## bcc Ta(110) deposited on β-Ag2MoO4(110)
r2SCAN+rVV10 with HSE06 band edges results
remark: this method failed a lab check: a barrier's change between two metals on one substrate
electron barrier: 1.48 eV
hole barrier: 2.01 eV

## orthorhombic ScAlN2(010) [wurtzite (10-10)]/tetragonal AgYTe2(001) junction
r2SCAN+rVV10 results
work of separation: 1.45 J/m²
shortest distance across: 2.22 Å
interface dipole: -1.92 eV

## R-3 CaSnO3(01-12) on P-43m Cu3TaTe4(110)
r2SCAN+rVV10 with HSE06 band edges results
valence offset (film less substrate): -2.64 eV
conduction offset (film less substrate): 0.533 eV

## P42/n Zr3Si(110) on Pnna BiTaO4(010)
r2SCAN+rVV10 with HSE06 band edges results
remark: this method failed a lab check: a barrier's change between two metals on one substrate
electron barrier: 1.22 eV
hole barrier: 2.99 eV

## MoSi2-type TaNi2(001) deposited on tetragonal AgGaS2(110)
r2SCAN+rVV10 with HSE06 band edges results
remark: this method failed a lab check: a barrier's change between two metals on one substrate
electron barrier: 0.350 eV
hole barrier: 1.92 eV

## film of cubic ZnSe(110) on tetragonal SnO2(110), fit 2
r2SCAN+rVV10 with HSE06 band edges results
valence offset (film less substrate): 1.85 eV
conduction offset (film less substrate): 1.34 eV

## I-42d AgGaS2(110) on Fd-3m Si(110)
r2SCAN+rVV10 with HSE06 band edges results
valence offset (film less substrate): -1.15 eV
conduction offset (film less substrate): 0.00613 eV

## orthorhombic BaTiO3(010)/monoclinic TiS3(001) junction
r2SCAN+rVV10 results
work of separation: 0.327 J/m²
shortest distance across: 2.79 Å
interface dipole: 0.0782 eV

## film of orthorhombic PbZrO3(001) on cubic GaAs(100), fit 2
r2SCAN+rVV10 with HSE06 band edges results
valence offset (film less substrate): -1.98 eV
conduction offset (film less substrate): 0.251 eV

## 2D heterostructure W0.5Mo0.5S2/MgAl2S4
HSE06 with r2SCAN's spin-orbit shift results
calculated lower sheet's gap: 3.02 eV
calculated upper sheet's gap: 2.05 eV

## cubic HoTl(100)/cubic Y3Al5O12(100) junction
r2SCAN+rVV10 results
shortest distance across: 2.17 Å
interface dipole: 1.02 eV

## BeNi/a-Al2O3 interface
r2SCAN with HSE06 band edges results
remark: a learned potential made the glass; doubtful
hole barrier: 4.40 eV

## cubic TiRu(111)/trigonal AgScSe2(10-10) junction
r2SCAN+rVV10 results
remark: this method failed a lab check: work of separation
work of separation: 2.53 J/m²

## β-In0.5Ga1.5O3/β-In0.25Ga1.75O3 on β-In0.25Ga1.75O3(010)
a dielectric-dependent hybrid+SOC results
remark: this method failed a lab check: barrier for holes
hole barrier from the first layer into the second: 0.0683 eV

## film of tetragonal ZnF2(101) on rhombohedral MoS2(0001)
r2SCAN+rVV10 with HSE06 band edges results
valence offset (film less substrate): -3.69 eV
conduction offset (film less substrate): 1.06 eV

## rhombohedral Bi4Te3(10-14)/cubic BaF2(111) junction
r2SCAN+rVV10 results
work of separation: 0.269 J/m²
shortest distance across: 2.56 Å
interface dipole: 0.334 eV